Calculated properties

crystal & case & method & remark & initial-state contribution to the F 1s core-level shift relative to F bonded to Mo in gas-phase MoF$_{6}$ [eV] \\
\hline
bare (110) face of GaAs & F atom (bonded to Mo; one of 6 alike) of intact adsorbed MoF6, surface coverage 0.74 nm⁻² & r2SCAN ΔSCF on r2SCAN+rVV10 geometries & not checked against measurements & -1.30 \\